Simulation summary

HSE gives orthorhombic SiGe [Fmmm] a lattice parameter along the a axis of 3.921 angstrom, a lattice parameter b of 9.503 angstrom, a c of 9.729 angstrom, a theoretical density of 3.691 g/cm³, an average distance from each atom to its closest neighbor of 2.393 angstrom and a closest contact distance among atoms other than hydrogen of 2.358 angstrom.

HISS gives monoclinic In3Ga5Se4S4 [Pm] a calculated band-gap energy of 2.12 eV.

r2SCAN+D3(BJ) predicts that a magnesium-on-silver substitution (next to 8 Ag and 4 Ga) in tetragonal Ag6GaAl [P4/mmm] (1/24 substitution) (remark: doubtful) has a substitution energy E_sub of -0.46 eV.

r²SCAN gives monoclinic Na2TlFeO4 [P2/m] a largest on-site spin moment of 4.052 μB.

r2SCAN+rVV10 gives the (101) surface of tetragonal CaLaCo4Ge4 [P4/mmm] (t_film = 7.4 Å) a work function Φ of 4.40 eV.

r²SCAN gives tetragonal MnPt4Ni4 [I4/mmm] a density of states within about 0.4 eV of the Fermi energy of 0.961 states/eV per atom, a degree of spin polarisation around EF of -42.96 % and a largest on-site spin moment of 3.804 μB.

GGA-PBEsol gives a manganese-on-antimony substitution (6-fold site) in trigonal YSb4Te7 [P-3m1] (1/12 substitution) (remark: doubtful: it includes the strain energy of another functional's geometry) a substitution energy E_sub of -0.31 eV.

BEEF-vdW predicts that the (001) surface of Hf2CuSi4 [Cmcm] (7.3 Å film) has a density of states within about 0.2 eV of the Fermi energy of 0.458 states/eV per atom.